Simulation summary

RuCr4, slab cut parallel to the (100) plane, about 10 Å thick ({210} on the underlying cubic axes), with W for the outermost Cr
functional: DFT-r2SCAN
D(E) averaged from about 0.2 eV below to about 0.2 eV above EF: 0.924 states/eV per atom

(10-10)-oriented MoFe2 surface in No. 194, 4.0 Å film
functional: DFT-PBEsol
calculated band gap: 0.00 eV

GaAgPt2 in No. 123
functional: DFT-HSE06
D(E) averaged from about 0.4 eV below to about 0.4 eV above EF: 0.206 states/eV per atom

SiBiTe3, neutral Si_Bi in a sheet, 30-atom cell, from the pure elements
functional: optB86b-vdW
remark: doubtful: it includes the strain energy of another functional's geometry
defect formation energy: 1.34 eV

Mg3CaC6 in No. 6
functional: DFT-PBEsol
static k value: 11.5

KRbSb2S4 in No. 5, neutral S_i, 32-atom cell, from the pure elements
functional: DFT-r2SCAN
defect formation energy: 0.52 eV

(110)-oriented Al4CuCoRu2 surface in No. 99, 4.2 Å film
functional: LDA+SOC
remark: doubtful
work function Φ: 4.95 eV

PdAg4Sn in C2/m, (110) surface, 7.6 Å film
functional: TM
remark: doubtful: it includes the strain energy of another functional's geometry
surface energy σ: 1.25 J/m^2

BiCa4Te2Br in No. 66
functional: WC
V/N: 31.2 Å3/atom

Zn4CdMg2O7 in No. 160, neutral Mg_Zn (site 1 of 4), 42-atom cell, from the pure elements
functional: DFT-r2SCAN
defect formation energy: -2.49 eV

Al5CoHf in No. 123, neutral Hf_Al (12-fold site), 28-atom cell
functional: mBEEF
D(E) averaged from about 0.4 eV below to about 0.4 eV above EF: 0.376 states/eV per atom

Ti2VO5 in C2/c
functional: DFT-PBEsol
remark: doubtful: it relaxed to a cell whose proportions differ from the given one's by over 8%
largest local magnetic moment (spin contribution): 1.595 Bohr magnetons